First-principles data

When cleavage through a sheet of Cu on Co sites in the (0001) plane of Co (P63/mmc) (4.78 Cu per nm² or 1 per 4 primitive cells of the plane, neutral cell, cut between atomic planes 1.98 Å apart) is calculated with GGA-PBEsol (remark: this method missed its lab check), the change in relaxed cleavage energy per copper atom (energy of segregation from the crystal to the cleaved surface, negative means embrittlement) is -0.42 eV and the relative change in relaxed work of separation with respect to the pure crystal is -6.3 %. When cleavage through a sheet of Cu on Al sites in the (111) plane of Al (Fm-3m) (3.63 Cu per nm² or 1 per 4 primitive cells of the plane, neutral cell, cut between atomic planes 2.30 Å apart) is calculated with RPBE on rescaled r2SCAN geometries (remark: the same calculation in r2SCAN missed its lab check), the change in relaxed cleavage energy per copper atom (energy of segregation from the crystal to the cleaved surface, negative means embrittlement) is 0.02 eV and the relative change in relaxed work of separation with respect to the pure crystal is 0.9 %. When cleavage along a (0001) plane doped with Cu at Ru sites in Ru (P6_3/mmc, hexagonal) (3.95 Cu per nm² or 1 per 4 primitive cells of the plane, neutral cell, cut between atomic planes 2.13 Å apart) is calculated with r2SCAN+rVV10 on r2SCAN geometries (remark: the same calculation in r2SCAN missed its lab check), the change in relaxed cleavage energy per copper atom (energy of segregation from the crystal to the cleaved surface, negative means embrittlement) is -1.01 eV and the relative change in relaxed work of separation with respect to the pure crystal is -9.8 %.